First-principles data

* surface-bound Al(N(CH₃)₂)Cl on the aluminum/cobalt-terminated (110) facet of CoAl: rev-vdW-DF2 shortest bond from adsorbate Al to surface Co 2.45 Å, shortest bond from adsorbate Al to surface Al 2.66 Å, shortest bond from adsorbate N to surface Al 2.07 Å, Al-N bond length within the adsorbate 1.93 Å, C-N bond length within the adsorbate 1.48 Å, Al-Cl bond length within the adsorbate 2.14 Å